First-principles data

ZrNbO4F [P2221] was studied in r²SCAN, where its formation energy equals -3.35 eV/atom.
A (211) slab of Sr2InGe3 [Pnma] was studied in r²SCAN, where its vacuum work function equals 3.57 eV.
Within HSE, Bi16O25 [I-42m] is found to have a V/N of 16.9 Å³ per atom.
Within r²SCAN, Ba5LaIr4O18 [P1] is found to have a V/N of 14.3 Å³ per atom.
Ra4TiAs4 [P-43n] was studied in r2SCAN+rVV10, where its V/N equals 36.3 Å³ per atom.
He_i in Ni3Cu [I4/mmm] was studied in r²SCAN, where its binding energy of a single interstitial He atom equals -4.49 eV, its volume change on inserting one He atom equals 8.4 Å³ and its ΔM_tot of the cell on adding one He atom equals 0.01 μB.
SrIr6Si4 [P-6m2] was studied in r²SCAN, where its formation energy equals -0.77 eV/atom.
CaScAs [I4/mmm] was studied in r²SCAN (remark: the magnetic order is undecided), where its max. atomic moment equals 0.45 μB, its μ_0M equals 0.12 T, its magnitude of the spin polarisation of the Fermi-level density of states equals 48 % and its energy by which FM order is favored over the best competing order equals 0.0 meV per magnetic atom.
Within HSE06 with spin-orbit coupling where it matters, averaged at 300 K, over all directions, sulvanite Cu3NbS4 is found to have an average effective mass of holes with the HSE06 hybrid functional of 0.95 m_e.
Within RPBE, a (011) slab of Er6CoTe2 [Amm2] is found to have a DFT (RPBE) adsorption energy for N* of -2.85 eV.
A (110) slab of KNaTiO3 [C2/c] was studied in DD-RSH-CAM, as a correction to r2SCAN+rVV10, where its depth of the valence band maximum below the vacuum level from DD-RSH-CAM equals 6.22 eV and its E_vac − E_CBM (DD-RSH-CAM) equals -1.67 eV.
Within HSE, luzonite-type In3GaAs4 [P-43m] is found to have a formation energy of -0.36 eV/atom.
Ba4YCuW2O12 [R-3m] (element: Cu) was studied in r2SCAN, harmonic, where its frequency of the lowest-lying optic mode at the Brillouin-zone centre (r²SCAN, imaginary taken as negative) equals -51 1/cm, its r2SCAN wavenumber of the highest optical mode at Γ excluding the non-analytical term equals 821 1/cm, its r2SCAN frequency of the softest cell-doubling mode (imaginary shown as negative) equals -46 1/cm, its r2SCAN imaginary soft-mode frequency (most negative value, 0 if none) equals -51 1/cm and its maximum phonon frequency (r2SCAN) equals 821 1/cm.
CuMg30AlO32 [P4/mmm] was studied in HSE, where its theoretical electronic band gap equals 3.54 eV.
Within r2SCAN+U, double perovskite La2MgMnO6 is found to have a weighted surface energy of the Wulff shape of 1.42 J/m², a largest {hkl} Wulff area fraction of 34 %, a flatness of the crystal's equilibrium form of 1.04, a crystal elongation from the Wulff construction of 1.02, a sphericity (Wulff construction) of 0.924 and a formation energy E_f of 5 nm NPs of -3.069 eV/atom.
Within r²SCAN, CuAlOTe [P4/nmm] is found to have a max. atomic moment of 0.07 μB, a μ_0M of 0.09 T and a magnitude of the spin polarisation of the Fermi-level density of states of 37 %.
Sr7Cu16CrO24 [Cm] was studied in r²SCAN, where its V/N equals 13.0 Å³ per atom.
Sr3CaO4 [Pm-3m] was studied in r²SCAN, where its incompressibility equals 98 GPa.
scheelite-type NaNdW2O8 [I-4] was studied in r²SCAN, where its V/N equals 13.4 Å³ per atom.
Within r2SCAN+rVV10, CuAlTeSe [Cc] is found to have a formation energy of -0.55 eV/atom.
CoSnF6 [R-3] was studied in r2SCAN+U, where its incompressibility equals 25 GPa.
SrIn3 [P63/mmc] was studied in r²SCAN, where its ρ equals 6.20 g/cm³, its decomposition energy (negative if stable) equals 57 meV/atom, its cohesive energy of the solid equals 2.68 eV/atom and its DOS at E_F equals 0.57 per eV per atom.
A (110) slab of inverse Heusler Mn2CoSi was studied in r²SCAN, where its vacuum work function equals 4.61 eV.
Within r²SCAN, TlAsO2 [Cc] is found to have a ρ of 6.63 g/cm³, a decomposition energy (negative if stable) of -9 meV/atom and a cohesive energy of the solid of 3.78 eV/atom.
KNaS3 [Cmc21] was studied in r2SCAN+rVV10, where its theoretical electronic band gap equals 1.53 eV.
Lu(SeO3)F [P-1] (spin-paired calculation) was studied in r²SCAN, where its V/N equals 15.5 Å³ per atom.
Within RPBE, a (110) slab of In3GaBi4 [P-43m] (remark: relaxed again to a volume 11% larger than its try's) is found to have a DFT (RPBE) adsorption energy for O* of 0.69 eV, a RPBE-calculated adsorption energy E_ads for CO of -0.07 eV and a difference in adsorption energy (O minus CO) calculated with the RPBE functional of 0.77 eV.
Within r²SCAN, Sc2Ir6B [Fm-3m] is found to have an incompressibility of 269 GPa.
Within rev-vdW-DF2, LiH5C3O4 [P21/c] is found to have a net magnetization of 0.00 Bohr magnetons per atom.
Within GGA-PBEsol, ScZr2N3 [Immm] is found to have a V/N of 11.6 Å³ per atom.
Within a hydrogen-like model (on r2SCAN's band mass), Tl_Cd in Cd3BeO4 [Pmn21] (remark: a hydrogen-like estimate) is found to have a defect donor level below the conduction band edge of 0.03 eV and a min(E_T − E_V, E_C − E_T) for the deepest defect level of 0.03 eV.
Within HSE, layered Li2Ti3O7 is found to have a theoretical smallest direct gap of 4.85 eV.